Calculated properties

With HSE06 hybrid DFT, we obtain for a Ta substitutional on Nb (Ta_{Nb}) in NbVSb4 in Cm, no. 8 (on 1 of 6 sublattice sites) an energy of substitution of 0.39 eV. Calculations on In substituting for Cr in Cu4CrSe4 in I-42m (1 in 4) with HSE06 hybrid DFT yield a total spin magnetic moment of the cell of 5.1 Bohr magnetons and a maximum local spin moment of 3.110 Bohr magnetons. Calculations on LuAu3 in Pmmn with HSE06 hybrid DFT yield a cell volume per atom of 19.2 Å³ per atom. Calculations on a Ba substitutional on Sr (Ba_{Sr}) in SrPd2Ga5 in Immm, no. 71 (on 1 of 4 sublattice sites) with r2SCAN meta-GGA yield a unit-cell parameter a of 4.156 angstrom, a lattice constant b of 7.221 angstrom, a c-axis length of 10.13 angstrom, an average distance from the dopant site to its 12 nearest neighbors of 3.424 angstrom and a lattice volume change on a per-atom basis of 1.232 %. Calculations on a Lu substitutional on La (Lu_{La}) in lanthanum stannate pyrochlore (on 1 of 8 sublattice sites) with HSE06 hybrid DFT yield a calculated largest Eg near the Fermi energy of 4.469 eV and a calculated HOMO-LUMO energy gap ΔEHL of 4.469 eV. In experiments on undoped La2Sn2O7 (pyrochlore, Fd-3m), the band gap is 4.3 eV. Calculations on a (010) slab of MnFe2Co2 in Fmmm, no. 69 (7.9-Å-thick slab) with MEAM (force field) yield a specific surface energy of 2.06 J m-2. Calculations on Na2ScSbSe4 in P2/m, no. 10 with DFT (PBEsol) yield a unit-cell parameter a of 6.990 angstrom, a lattice constant b of 3.986 angstrom, a c-axis length of 7.251 angstrom, a calculated density of 4.577 g/cc, an average nearest-neighbour interatomic distance of 2.805 angstrom and a conventional unit-cell parameter β of 108.3 °. With HSE06 hybrid DFT, we obtain for a (11-20) slab of KHBr2 in P6_3/mmc, no. 194 (10.2-Å-thick slab) a specific surface energy of 0.10 J m-2.